Simulation summary

We ran GGA-PBEsol on Ge2Pd3PtSi2 (space group Pm, #6) and found that its mean Pd–neighbor distance (10 nearest neighbors) is 2.690 angstrom and its mean Pt–neighbor distance (10 nearest neighbors) is 2.689 angstrom. We ran GGA-PBEsol on CoPdPt6Si8 (space group Pm, #6) and found that its mean Pd–neighbor distance (10 nearest neighbors) is 2.649 angstrom and its mean Co–neighbor distance (10 nearest neighbors) is 2.555 angstrom.